Calculated properties

Crystal  Case  Theory  Remark  Minimum segregation energy over all sites, relative to the most stable bulk Mo site (negative if bound) [eV]
Zn at the Σ9 (221)[1-10] symmetric tilt boundary in body-centred cubic Mo  solute coverage of 1.12 nm⁻²  DFT-PBEsol  the same calculation in r2SCAN missed its lab check  -0.87